Simulation summary

Ir(acac)(CO)₂ adsorbed on the (211) surface of Ir precovered by Al at 4.4 per nm², 1.82 nm² cell, acac: acetylacetonate
functional: optB88-vdW//rev-vdW-DF2
remark: the same calculation in rev-vdW-DF2 missed its lab check on clean surfaces; an adsorbed state may be short-lived
ΔE_ads (negative for stable adsorption): -3.98 eV
coverage-induced change in adsorption energy from the clean surface (positive if weaker): 0.27 eV

AlSb (F-43m) at 6.25% Cd occupancy of the Al site (1.1×10²¹ Cd atoms per cm³), neutral dopant repeated periodically, cell clamped at the dopant-free r2SCAN+rVV10 lattice, SO coupling ignored
functional: HSE06 on r2SCAN geometries
remark: this method missed its lab check
optical hole mass with EF shifted rigidly in the undoped host bands to give the same hole count: 0.437 m0
unscreened plasma energy of the undoped host in the rigid-band approximation at the same hole concentration: 1.84 eV

SiH₃N(CH₃)₂* → SiH₂N(CH₃)₂* + H* step on PtSi(011) with Si termination, axes b < a < c, and 6.3 Cl per nm² preadsorbed, 1.58 nm² of surface per periodic cell
functional: harmonic transition-state theory on rev-vdW-DF2
remark: this method missed its lab check on clean surfaces' barriers; may be too fast, as any rise to the separated fragments isn't counted
log10 kf(200 °C) in s⁻¹: 1.2
log10 kf(300 °C) in s⁻¹: 2.8
log10 kf(400 °C) in s⁻¹: 3.9
base-10 logarithm of the reaction probability per incident gas molecule at 300 °C, if not blocked by the layer: -11.0

corundum (Al₂O₃), Pd_Al, charge 0, spin 1/2, about C1 symmetry, nucleus: O with 3 Al at 1.83 to 1.97 Å and 1 Pd at 1.98 Å, 1.98 Å from the atom with the most spin
functional: r2SCAN on HSE06 geometries
¹⁷O quadrupolar coupling constant CQ: -4.78 MHz
site spin magnetisation (Voronoi-cell integration): 0.013 electrons

polar orthorhombic (Pca21) HfO2 with Ti on 6.25% of the cation sites, clamped to the polar phase's (001) plane at +1% biaxial strain, in its own lowest orientation, one quasi-random Hf30Ti2O64 cell
functional: DFT (LDA)
remark: not checked against measurements
shortest cell edge in the pseudocubic setting: 4.931 Å
length of the middle pseudocubic axis: 5.008 Å
longest edge of the pseudocubic cell: 5.222 Å

perovskite-phase SrTiO₃ with Ba occupying 4 of the Sr sites and Hf occupying 4 of the Ti sites in 8 formula units, monoclinic Cc, single special quasirandom structure at zero stress, pseudocubic axes a ≤ b ≤ c
functional: DFT (PBEsol)
remark: not checked against measurements; omits the quantum motion that keeps real SrTiO3 non-polar; includes local shifts around the defects
mean polar displacement Δ_Ti along a: 0.069 Å
average polar displacement of Ti along b: 0.097 Å
mean Ti polar displacement ⟨uc⟩: 0.097 Å
formal-charge ionic polarization: 13.2 μC/cm²

an extra Zn atom in amorphous SrTiO3, charge +2, mean over cells
functional: r2SCAN+rVV10 on r2SCAN geometries
remark: not checked against measurements; a learned potential made the glass
barrier to diffuse 10 Å from its lowest-energy site: 1.81 eV

product complex of the gas-phase silylation W((CH3)3CN)2(N(CH3)2)2 + SiH4 → W((CH3)3CN)2(N(CH3)2)(SiH3) + HN(CH3)2, calculated as a singlet
functional: r2SCAN-D4//ωB97X-D3(BJ)
remark: not checked against measurements
298 K enthalpy referenced to the isolated reactants: 11.1 kJ/mol

AlAs (space group F-43m), under a constant hydrostatic tension of 2 GPa, in tension along [111], other stresses relaxed, stress and strain counted from the hydrostatic state
functional: DFT (PBEsol)
remark: not checked against measurements
ideal tensile strength (ITS, first local maximum in true stress): 12.2 GPa
engineering strain at the peak of the tensile stress–strain curve: 16.2 %

In-Zn-O in the amorphous phase (In:Zn at. ratio 2:1), O atom (bonded to 4 In; 3.60 Å from the defect) at an O vacancy holding one H (charge +1; as H on metal; the missing O was bonded to 4 In; nearest metals In at 1.9 Å, In at 2.4 Å, In at 2.4 Å, In at 2.8 Å and Zn at 3.5 Å)
functional: DFT (r2SCAN)
remark: such values missed their lab check; a learned potential made the glass
electric quadrupole coupling constant C_Q of the O-17 nucleus: -2.87 MHz
quadrupolar asymmetry: 0.63

conversion of adsorbed Hf(NH)I₄ to adsorbed Hf(HI)NI₃ on the Hf/N-terminated HfN(100) surface
functional: r2SCAN+rVV10//rev-vdW-DF2
remark: this method puts whole depositions too far uphill
ΔE of reaction with adsorbates at infinite separation: 2.16 eV

missing O atom near the interface of amorphous La₂O₃ with amorphous SiO₂, 4-coordinated site (all La) in amorphous La₂O₃, 4.0 Å away from interface 2
functional: hybrid DFT (HSE06)
remark: one site in one model; the glass itself may hold the carrier; this method missed its lab check
vertical charge transition level above the VBM of amorphous La₂O₃ (charge 0 → -1): 4.96 eV
E_rel (q: 0 → -1, after the vertical transition): 0.63 eV
vertical charge transition level above the VBM of amorphous La₂O₃ (charge -1 → 0): 3.64 eV
E_rel (q: -1 → 0, after the vertical transition): 0.70 eV
mass-weighted displacement ΔQ between charge states 0 and -1: 4.1 amu^½ Å

gaseous AlMe2(StBu), name: (tert-butanethiolato)dimethylaluminium
functional: G0W0@ωB97X-D3(BJ)//ωB97X-D3(BJ)
remark: not checked against measurements
binding energy of occupied level 2, counted from the highest, with levels of like energy grouped: 9.7 eV
binding energy of occupied level 3, counted from the highest, with levels of like energy grouped: 10.2 eV
binding energy of occupied level 4, counted from the highest, with levels of like energy grouped: 11.2 eV
binding energy of occupied level 5, counted from the highest, with levels of like energy grouped: 12.2 eV
binding energy of occupied level 6, counted from the highest, with levels of like energy grouped: 12.9 eV
binding energy of occupied level 7, counted from the highest, with levels of like energy grouped: 13.2 eV

a single Hf adatom on Os(0001)
functional: r2SCAN+rVV10
shortest adatom–Os bond length at the global-minimum site: 2.55 Å
height above the topmost atom of the clean surface at the most stable adsorption site: 1.98 Å
QTAIM (Bader) charge at the minimum-energy site: 1.29 e
abs(ms) of the adatom from Hirshfeld partitioning, lowest-energy adsorption site: 0.00 Bohr magnetons
energy of the hcp hollow relative to the fcc hollow: -0.361 eV

otherwise clean Ge(001)-2×1, reaction SH* → S* + H* (decomposition of an adsorbed fragment; the group's H moves to a surface Ge atom that is two bonds from its site, and its S atom bonds to a surface Ge atom that is bonded to its site) at the two atoms of one dimer (Ge-SH and Ge-H), 2.56 nm² cell
functional: transition-state theory on HSE06-D3(BJ)//r2SCAN+rVV10
remark: r2SCAN+rVV10 missed its lab check on barriers; may be too high, as neighbouring dimers tilt alike at a saddle
log10 k (k in s⁻¹) at 300 °C: 1.4
log10 k (k in s⁻¹) at 400 °C: 3.0
log10 k (k in s⁻¹) at 500 °C: 4.2

bare Cu(111) slab, Al atom (bonded to 4 Cl) of intact adsorbed Al2Cl6, coverage = 1.14/nm2
functional: r2SCAN on r2SCAN+rVV10 geometries
remark: partly dissociated, with a bond stretched by over 18%; at best metastable, as a reacted form is lower
initial-state Bader charge of Al (no core hole): 2.38 e
Bader charge of Al with the core hole (hole charge included): 2.40 e
Bader electron gain ΔN of the adsorbate in response to core ionization (overestimates the transferred charge): 0.63